Relaxed structures from a DFT study of vanadium (V, which isn't a vacancy) on Si's site next to a vacancy of C in SiC (P63mc); 4H polytype, on the hexagonal site of C and the quasi-cubic site of Si

They can include metastable forms, forms that only their symmetry keeps from distorting, and reference structures, such as a clean host or a free molecule. Many lattices were held, and may come from another functional. Learned potentials proposed many of the starting structures, and made any amorphous part.

A supercell with the defect (79 C, 79 Si and 1 V atoms, charge +2, net moment 1 μB), relaxed in HSE06:
159
Lattice="-6.1558 10.6622 0 7.6948 -2.6655 -10.0772 -12.3116 -5.3311 0" pbc="T T T"
Si -3.085 -5.333 -10.074
Si -0.019 -5.313 -10.051
Si -4.623 -2.673 -10.075
Si -1.542 -2.668 -10.07
Si 7.693 -2.665 -10.074
Si 1.546 -2.647 -10.069
Si 4.621 -2.647 -10.073
Si -6.182 -0.017 -10.064
Si -3.072 -0.028 -10.052
Si 0.02 -0.004 -10.069
Si -7.72 2.649 -10.064
Si 1.556 2.658 -10.073
Si 4.614 2.659 -10.075
Si 0.018 5.341 -10.069
Si 3.074 5.327 -10.076
Si -1.435 2.625 -10.044
Si -3.06 5.445 -10.042
C -4.615 2.667 -8.257
C -6.155 -5.331 -8.183
C -3.079 -5.33 -8.183
C -7.695 -2.667 -8.184
C -4.617 -2.667 -8.183
C -1.537 -2.664 -8.184
C 1.539 -2.666 -8.188
C 4.619 -2.664 -8.185
C -9.233 0 -8.187
C -6.156 -0.004 -8.188
C -3.075 -0.004 -8.18
C 0 0.001 -8.188
C 3.079 0 -8.185
C -10.772 2.668 -8.183
C -7.698 2.667 -8.187
C -1.547 2.678 -8.198
C 1.539 2.667 -8.189
C -6.158 5.336 -8.18
C -3.071 5.322 -8.197
C 0.005 5.335 -8.188
Si -4.618 -6.219 -7.557
Si -6.157 -3.556 -7.557
Si -3.078 -3.554 -7.559
Si -0.002 -3.55 -7.551
Si -7.697 -0.89 -7.555
Si -4.62 -0.893 -7.556
Si -1.537 -0.891 -7.551
Si 1.543 -0.886 -7.553
Si 4.62 -0.883 -7.554
Si -9.235 1.775 -7.555
Si -6.15 1.78 -7.585
Si -3.094 1.779 -7.579
Si 0.013 1.772 -7.554
Si 3.08 1.777 -7.555
Si -7.7 4.442 -7.557
Si -4.624 4.429 -7.578
Si 1.544 4.444 -7.553
Si -1.525 4.451 -7.552
Si -3.076 7.124 -7.552
Si 0.004 7.112 -7.553
C -9.236 -3.554 -5.66
C -3.076 -3.552 -5.659
C -10.773 -0.888 -5.662
C -7.695 -0.888 -5.661
C -4.617 -0.888 -5.659
C -1.538 -0.888 -5.661
C 1.54 -0.888 -5.661
C -12.312 1.777 -5.66
C -9.233 1.777 -5.661
C -6.153 1.779 -5.679
C -3.081 1.78 -5.68
C -0.004 1.779 -5.666
C -7.694 4.442 -5.659
C -4.616 4.44 -5.679
C -1.539 4.443 -5.667
C -6.155 7.109 -5.661
C -3.078 7.106 -5.665
C -7.692 -6.218 -5.646
C -6.156 -3.555 -5.65
C -10.773 4.444 -5.65
Si -4.613 -2.662 -5.057
Si -9.229 5.334 -5.057
Si -6.151 -5.328 -5.046
Si -7.7 -2.661 -5.043
Si -1.533 -2.661 -5.043
Si -12.31 0 -5.038
Si -9.234 0 -5.04
Si -6.157 0.006 -5.048
Si -3.075 0.006 -5.048
Si 0.001 0.002 -5.039
Si 3.075 0.004 -5.039
Si -10.77 2.66 -5.043
Si -7.69 2.662 -5.048
Si -4.617 2.666 -5.05
Si -1.543 2.667 -5.044
Si 1.538 2.669 -5.039
Si -6.15 5.331 -5.047
Si -3.079 5.328 -5.044
Si -4.616 7.998 -5.039
Si -1.536 7.993 -5.039
C -6.155 0.001 -3.152
C -3.076 0.004 -3.155
C 0.001 0.001 -3.151
C -7.692 2.664 -3.152
C -4.617 2.665 -3.156
C -1.54 2.665 -3.154
C -6.15 5.329 -3.155
C -3.078 5.328 -3.154
C -7.689 7.999 -3.15
C -9.235 -5.334 -3.146
C -10.774 -2.666 -3.148
C -7.696 -2.662 -3.147
C -4.611 -2.655 -3.135
C -12.312 -0.001 -3.148
C -9.233 -0.001 -3.149
C -13.854 2.662 -3.147
C -10.769 2.661 -3.147
C -12.305 5.333 -3.08
C -9.22 5.33 -3.136
C -4.614 7.996 -3.15
Si -10.741 6.237 -2.621
Si -10.777 -4.44 -2.518
Si -7.724 -4.426 -2.526
Si -12.314 -1.779 -2.521
Si -9.241 -1.773 -2.52
Si -6.164 -1.768 -2.533
Si -3.058 -1.762 -2.533
Si -13.852 0.88 -2.519
Si -10.772 0.879 -2.519
Si -7.696 0.887 -2.528
Si -4.614 0.892 -2.526
Si -1.535 0.893 -2.524
Si -12.312 3.517 -2.527
Si -9.23 3.541 -2.533
Si -15.392 3.551 -2.518
Si -6.151 3.553 -2.526
Si -3.077 3.552 -2.523
Si -7.672 6.228 -2.533
Si -4.611 6.219 -2.523
Si -6.148 8.89 -2.522
C -10.775 -4.443 -0.622
C -12.313 -1.78 -0.623
C -9.239 -1.773 -0.622
C -6.16 -1.798 -0.631
C -13.854 0.883 -0.623
C -10.772 0.879 -0.622
C -7.699 0.885 -0.628
C -4.615 0.887 -0.626
C -1.537 0.886 -0.625
C -12.307 3.493 -0.625
C -15.392 3.551 -0.623
C -9.254 3.559 -0.631
C -6.155 3.555 -0.626
C -3.078 3.551 -0.624
C -7.694 6.233 -0.635
C -4.617 6.219 -0.625
C -13.896 6.251 -0.624
C -9.222 8.878 -0.633
C -6.152 8.888 -0.624
V -12.225 5.378 -0.236
Si -4.612 2.666 0.001
Si -1.541 2.665 0
